## LiAuSn (P63/mmc)
r²SCAN+rVV10 results
α_sol (flat surface): 30 %
plasmonic figure of merit −ε′/ε″ at 1064 nm: 0.93
R at 1064 nm: 72 %
visible light transmittance of a film 10 nm thick: 20 %
ΔR between polarizations at 1064 nm: 32 points

## LiCdBS3 (P-6)
G0W0 with spin-orbit coupling results
computed bandgap: 2.3 eV

## VMo10Rh (Immm), no spin
DFT-r2SCAN results
volume: 15 A^3/atom

## Ba2SrMoO6 (Fm-3m)
DFT-HSE06 results
magnetization M: 0.0 μB per atom

## ordered Sc0.5Ga0.5N (Pmc21)
r²SCAN+rVV10 results
computed bandgap: 2.9 eV

## ordered K0.5Li0.5BeF3 (P42/n)
r²SCAN+rVV10 results
magnetization M: 0.0 μB per atom

## FeGeSe2 (Pc)
DFT-r2SCAN results
ΔH_f: -0.3 eV per atom

## BrCl (Cmcm)
r²SCAN+D4 results
volume: 29 A^3/atom